compound	method	interfacial energy σ [J m⁻²]
Gd on ZnTe(110)	r²SCAN	-2.41
TaNi₂Ga on AlGaN₂(0001)	r²SCAN	1.61
Zr₅Pb₃ on AlN(0001)	r²SCAN	1.96
Sc on 6H-SiC(0001)	r²SCAN	-0.42
YSn3 on InGaP2(110)	r²SCAN	0.10
Ru₂B₃ on AlN(0001)	r²SCAN	1.86
Ti₃SiC₂ on InGaP₂(001)	r²SCAN	-0.92
NiSi on GaSb(110)	r²SCAN	0.99